First-principles data

1. Mg13GeO12 [P4/nmm]: DFT (r2SCAN) 555 nm reflectivity contrast between light polarizations 19 points
2. sodium arsenide (NaAs) [Immm]: DFT (r2SCAN) 555 nm reflectivity contrast between light polarizations 78 points